Calculated properties

interface between Al3Mo and ZrO2 | r2SCAN meta-GGA (remark: a learned potential made the glass; this method failed a lab check: effective work function on HfO₂) | effective gate work function φ_m,eff: 3.738 eV
interface between PdSi and HfO2 | r2SCAN meta-GGA (remark: a learned potential made the glass; this method failed a lab check: effective work function on HfO₂) | effective gate work function φ_m,eff: 4.106 eV
Ge (110) with a MgGeAs2 (110) overlayer | HSE06 hybrid DFT (remark: not checked against measurements) | valence band offset of the film with respect to the substrate: -0.89 eV | conduction band offset of the film with respect to the substrate: -0.07 eV
interface between crystalline W3Lu and Al2O3 | r2SCAN meta-GGA (remark: a learned potential made the glass; this method failed its lab check) | effective gate work function φ_m,eff: 4.044 eV
RuSi (110) with a PdS (110) overlayer | r²SCAN+rVV10 with HSE06 band edges | valence band offset of the film with respect to the substrate: -0.71 eV | conduction band offset of the film with respect to the substrate: -0.53 eV
interface of In0.5Ga0.5P with Al0.9375Ga0.0625As on a (001) GaAs substrate | HSE06 with spin–orbit coupling | conduction band offset of the second layer with respect to the first layer: -0.016 eV | valence band offset of the first layer with respect to the second layer: 0.044 eV | calculated energy gap of the first layer: 1.940 eV | calculated energy gap of the second layer: 1.968 eV
HfN (100)/Mo (100) stack | r²SCAN+rVV10 | interface separation energy: 5.98 J/m2 | shortest interatomic distance across the interface: 2.21 Å | Φ(film) − Φ(substrate): -1.69 eV
Rh2Si deposited on AlP (110) | r²SCAN with HSE06 band edges (remark: this method failed a lab check: a barrier's change between two contacts on one III–V crystal; this method failed a lab check: a barrier's change between two nitrides or other such compounds on Si or Ge) | E_c − E_F at the interface: 0.77 eV | E_F − E_v at the interface: 1.48 eV
CeO2 (110)/Mg2Sn (110) stack | r²SCAN+rVV10 | interface separation energy: 1.77 J/m2 | shortest interatomic distance across the interface: 1.96 Å | interface dipole potential: -0.72 eV
SrTiO3 (100)/Ba2CaWO6 (110) stack | r²SCAN+rVV10 | interface separation energy: 1.44 J/m2 | shortest interatomic distance across the interface: 2.00 Å | interface dipole potential: 1.21 eV
V deposited on ZnTe (110) | r2SCAN meta-GGA | γ_int: 0.97 J/m2
1L-PtTeS/1L-TeO2 | r²SCAN+rVV10 | E_bind: 15.37 meV/Å^2 | van der Waals gap: 3.013 Å | interface dipole energy: 0.216 eV
CoAl deposited on ZnO (10-10) | r²SCAN with HSE06 band edges (remark: this method failed its lab check) | E_c − E_F at the interface: -0.12 eV | E_F − E_v at the interface: 2.62 eV
interface between Ir3Sn and ZrO2 | r²SCAN with HSE06 band edges (remark: a learned potential made the glass; doubtful) | E_F − E_v at the interface: 3.416 eV
ZrRuSi deposited on β-Ga2O3 (100) | r²SCAN with HSE06 band edges (remark: this method failed its lab check) | E_c − E_F at the interface: 0.21 eV | E_F − E_v at the interface: 3.98 eV
interface between crystalline NbTaC2 and HfO2, with 7 interfacial O atoms per nm² | r2SCAN meta-GGA (remark: a learned potential made the glass) | separated-electrode WF: 5.375 eV
CaAl2 deposited on Ga2AsSb (001) | r2SCAN meta-GGA | γ_int: -0.18 J/m2
Te4O9 (0001) with a CsS (010) overlayer | r²SCAN+rVV10 with HSE06 band edges | valence band offset of the film with respect to the substrate: 3.10 eV | conduction band offset of the film with respect to the substrate: 2.19 eV
La substituting for Ti at the interface between C49-TiSi2(010) and Si0.5Ge0.5(001), incorporated dose: 1.62x10^14 at/cm2 | HSE06 hybrid DFT (remark: a lone dopant may differ; an idealized interface; the same calculation in r2SCAN failed its lab check) | interface segregation energy relative to bulk C49-TiSi2: -3.40 eV | change in electron barrier height upon doping: -0.06 eV
P21/m PbTi3O7(100) on F-43m ScPdSb(110) | r²SCAN+rVV10 with HSE06 band edges | valence band offset of the film with respect to the substrate: -2.99 eV | conduction band offset of the film with respect to the substrate: -0.10 eV
interface of Zn0.1875Mg0.8125S0.1875Se0.8125 with ZnS0.3125Se0.125Te0.5625 on a (001) InP substrate | HSE06 with spin–orbit coupling | conduction band offset of the second layer with respect to the first layer: -0.027 eV | valence band offset of the first layer with respect to the second layer: -1.331 eV | calculated energy gap of the first layer: 3.278 eV | calculated energy gap of the second layer: 1.919 eV
Pnma CaSc2O4(100) on C2/m Ga2O3(100) | r²SCAN+rVV10 | interface separation energy: 1.11 J/m2 | shortest interatomic distance across the interface: 1.97 Å | interface dipole potential: -1.55 eV
Ag(001) on MgAl2O4(001) (spinel structure) | r²SCAN+rVV10 with HSE06 band edges | E_c − E_F at the interface: 2.73 eV
Nb6C5 (021) on top of tetragonal PbTiO3 (100) | r²SCAN+rVV10 with HSE06 band edges (remark: this method failed a lab check: a barrier's change between two metals on one substrate) | E_c − E_F at the interface: 0.29 eV | E_F − E_v at the interface: 2.57 eV